Computed values

Within r2SCAN meta-GGA, ordered ZnSnAs0.5P1.5 (C2, No. 5) is found to have a bulk modulus of 71 GPa. Within r2SCAN+U+rVV10, VWO5 (P4/n) is found to have a bulk modulus of 36 GPa. Sr5TaN5 (Pbcm, No. 57) was studied in r2SCAN meta-GGA, where its bulk modulus equals 80 GPa. Within r2SCAN meta-GGA, Y3Mg2Os (P4/mmm, No. 123) is found to have a bulk modulus of 55 GPa. Within r2SCAN meta-GGA, AgMg2InSe4 (Cm, No. 8) is found to have a bulk modulus of 46 GPa. Ti5Nb5Ge6 (Amm2, No. 38) was studied in r2SCAN meta-GGA, where its bulk modulus equals 152 GPa. Within r2SCAN meta-GGA, ordered Hf0.25Ti0.75B2 (P6/mmm, No. 191) is found to have a bulk modulus of 259 GPa. Within r2SCAN meta-GGA, LaMoO4 (C2/c, No. 15) is found to have a bulk modulus of 127 GPa. Within r2SCAN meta-GGA, AcPtAl (Pnma, No. 62) is found to have a bulk modulus of 62 GPa. PrCuCd (P-62m, No. 189) was studied in r2SCAN meta-GGA, where its bulk modulus equals 68 GPa. TlCrSnS4 (Pm) was studied in r2SCAN+rVV10, where its bulk modulus equals 43 GPa. Within DFT (PBEsol), Heusler ErCu2In is found to have a bulk modulus of 102 GPa.